First-principles data

formula & system & functional & remark & result \\
\hline
hydrogen substituted on the oxygen site at the 180° domain wall on (010) in ferroelectric Pca2_1 Hf$_{0.5}$Zr$_{0.5}$O$_{2}$ & cations ordered in alternating (001) layers, Pbca-type wall reversing the tetragonal pattern but keeping polar-layer registry, q = +1 defect on a 3-coordinate O site, (0.25, 0.75, 0.25) in the paraelectric parent cell, one per 53 Å² of wall, switching path with O going through the cation plane & LDA on r2SCAN+rVV10 geometries & not checked against measurements; uncorrected for its images' field, which can attract the wall & domain-wall step barrier through the defect, easier direction 0.729 eV; activation energy for the domain wall to step through the defect (harder direction) 0.816 eV; overall DW propagation barrier across the defect site (easier direction) 0.892 eV; overall energy barrier for the domain wall to pass the defect, harder direction 0.897 eV \\
O vacancy at the 180° domain wall on (010) in polar orthorhombic (Pca2₁) Hf$_{0.5}$Zr$_{0.5}$O$_{2}$ & cations ordered in alternating (001) layers, Pbca-type wall reversing the tetragonal pattern but keeping polar-layer registry, q = +1 defect on a 4-coordinate O site, (0.25, 0.25, 0.25) in the paraelectric parent cell, one per 53 Å² of wall, switching path with O going through the cation plane & PBEsol on r2SCAN+rVV10 geometries & not checked against measurements; uncorrected for its images' field, which can attract the wall & domain-wall step barrier through the defect, easier direction 0.900 eV; activation energy for the domain wall to step through the defect (harder direction) 0.924 eV; overall DW propagation barrier across the defect site (easier direction) 0.929 eV; overall energy barrier for the domain wall to pass the defect, harder direction 0.943 eV \\
H_N at the 180° (11$\bar{2}$0) domain wall in wurtzite AlN & armchair domain wall, defect charge +2, wall area per defect 107 Å², moving as a flat plane & HSE06 on r2SCAN+rVV10 geometries & not checked against measurements; uncorrected for its images' field, which can attract the wall & domain-wall step barrier through the defect, easier direction 1.722 eV; activation energy for the domain wall to step through the defect (harder direction) 1.722 eV; overall DW propagation barrier across the defect site (easier direction) 2.395 eV; overall energy barrier for the domain wall to pass the defect, harder direction 2.395 eV \\
Be in place of Al at the 180° domain wall on (21-30) in wurtzite AlN & an IDB* with a kink every 2½ cells, whose step moves those kinks, charge -1, one defect per 82 Å² of wall & LDA on r2SCAN+rVV10 geometries & not checked against measurements; uncorrected for its images' field, which can attract the wall & domain-wall step barrier through the defect, easier direction 0.876 eV; activation energy for the domain wall to step through the defect (harder direction) 0.876 eV; overall DW propagation barrier across the defect site (easier direction) 1.121 eV; overall energy barrier for the domain wall to pass the defect, harder direction 1.139 eV \\
Y_Al at the 180° (21$\bar{3}$0) domain wall in wurtzite AlN & IDB* kinked at intervals of 2½ cells, wall step carried by those kinks, -2% equibiaxial strain normal to P, charge 0, areal defect density on the wall of 1 per 81 Å² & LDA on r2SCAN+rVV10 geometries & not checked against measurements & domain-wall step barrier through the defect, easier direction 0.956 eV; activation energy for the domain wall to step through the defect (harder direction) 1.001 eV; overall DW propagation barrier across the defect site (easier direction) 1.397 eV; overall energy barrier for the domain wall to pass the defect, harder direction 1.430 eV; clean-wall barrier for an equal wall area 1.209 eV \\
Y in place of Zr paired with a vacancy of O at the 180° domain wall on (010) in polar orthorhombic (Pca21) ZrO2 & with the tetragonal pattern reversed and the polar layers in register, which is locally Pbca, charge +1, defect at (0, 0, 0) and (0.25, -0.25, -0.25) of the non-polar parent's cell, 3-fold O site, one defect per 54 Å² of wall, wall moving with oxygen crossing the cation plane & LDA on r2SCAN+rVV10 geometries & not checked against measurements; the defect partly reverses its neighbours; the defect changes its form as the wall passes; a layer can be half reversed, so the wall's places are only nominal; a lower path may be missing; uncorrected for its images' field, which can attract the wall & domain-wall step barrier through the defect, easier direction 0.910 eV; activation energy for the domain wall to step through the defect (harder direction) 1.216 eV; overall DW propagation barrier across the defect site (easier direction) 1.300 eV; overall energy barrier for the domain wall to pass the defect, harder direction 1.490 eV \\
nitrogen substituted on the oxygen site at the 180° domain wall on (010) in ferroelectric Pca2_1 HfO$_{2}$ & with the tetragonal pattern reversed and the polar layers in register, which is locally Pbca, at +1% biaxial strain across the polar axis, charge -1, defect at (0.25, 0.75, 0.25) of the non-polar parent's cell, 3-fold O site, one defect per 53 Å² of wall, wall moving with oxygen crossing the cation plane & r2SCAN on r2SCAN+rVV10 geometries & not checked against measurements; uncorrected for its images' field, which can attract the wall & domain-wall step barrier through the defect, easier direction 0.890 eV; activation energy for the domain wall to step through the defect (harder direction) 0.955 eV; overall DW propagation barrier across the defect site (easier direction) 0.969 eV; overall energy barrier for the domain wall to pass the defect, harder direction 1.007 eV \\
Y replacing a host Hf atom at the head-to-tail 90° domain wall lying in the (011) plane of orthorhombic Hf$_{0.5}$Zr$_{0.5}$O$_{2}$ (Pca2_1, No. 29) & a twin that exchanges b and c, by the operation (a,c,b), cations ordered in planes that alternate along a, charge -1, defect at (0, 0, 0) of the non-polar parent's cell, one defect per 75 Å² of wall, wall moving with oxygen staying in its cation tetrahedron & HSE06 on r2SCAN+rVV10 geometries & not checked against measurements; the periodic cell distorts the wall's potential step; no true barrier, as the top lies below an end in this method; uncorrected for its images' field, which can attract the wall & domain-wall step barrier through the defect, easier direction -0.002 eV; activation energy for the domain wall to step through the defect (harder direction) 0.183 eV \\